According to r2SCAN meta-GGA, PrPO4 (praseodymium phosphate) in P21/c (remark: 4f levels left out) has a gap slope with pressure of 34.9 meV/GPa, a computed gap slope with log volume of -4.22 eV, a computed least direct gap slope with log volume of -4.82 eV and a hydrostatic bulk modulus of 121 GPa. At the r2SCAN+SOC level, As1 Cs1 H2 Zn2 in Cmcm shows a valence spin splitting of 0.00 meV, a valence spin splitting coefficient α of 0.00 eV Å, a conduction spin splitting of 0.00 meV and a conduction spin splitting coefficient α of 0.00 eV Å. According to r2SCAN+rVV10, KSrPuBr6 in P-31c has a sizes of spin moments (with spin-orbit coupling, Pu) of 4.64 μB and a net spin moment (with spin-orbit coupling) of 4.86 μB per formula unit. At the r2SCAN meta-GGA level, Cu2 Ga2 La1 in I4/mmm shows an electrons per atom (filled shells, La 5d) of 2.2, a band centre from the Fermi level (filled shells, La 5d) of -2.20 eV, an electrons per atom (filled shells, La 4f) of 0.1, a band centre from the Fermi level (filled shells, La 4f) of -1.76 eV, an electrons per atom (filled shells, Cu 3d) of 9.7 and a band centre from the Fermi level (filled shells, Cu 3d) of -3.10 eV. At the HSE06 hybrid DFT level, Ca1 F6 Tl1 V1 in Imma shows a computed band gap of 3.6 eV. At the r2SCAN meta-GGA level, Sc3PdPt2 in P4/mmm shows an interband ε2 (3 eV) of 3.0 and an interband ε2 (5 eV) of 18. According to r2SCAN meta-GGA, Ni5 Sc1 in Cmmm has an energy of formation of -0.2 eV per atom. At the r2SCAN meta-GGA level, Al1 La2 Ni16 in R3m shows a field gradient Vzz (Al) of 0.11 ×10²¹ V/m², a field gradient's asymmetry (Al) of 0.00, a quadrupole coupling size (Al) of 0.401 MHz and a highest NQR line (Al) of 0.120 MHz.